Calculated properties

crystal & system & theory & remark & d(Si–N) of the reacting pair at the TS [Å] & d(Ti–O) of the reacting pair at the TS [Å] & d(Si–O) of the reacting pair at the TS [Å] & d(Ti–N) of the reacting pair at the TS [Å] \\
\hline
amorphous SiO$_2$ with 4.1 OH/nm² & reaction O-[C4H12NSi]* + Ti(NMe2)4 → O-Ti(NMe2)3* + [C4H12NSi]NMe2 (Ti(NMe2)4 = tetrakis(dimethylamido)titanium) at a full inhibitor layer of bis(dimethylamino)dimethylsilane (bound by SiMe2(NMe2)2 + H* → SiC4H12N* + C2H7N; 2.1 per nm²), less one molecule per cell,, 1.45 nm² cell & r2SCAN+rVV10 & an unconfirmed saddle; one patch of a glass that a learned potential made; the reference layer relaxed to a lower form; the slab has a lower form & 2.22 & 2.89 & 1.71 & 2.10 \\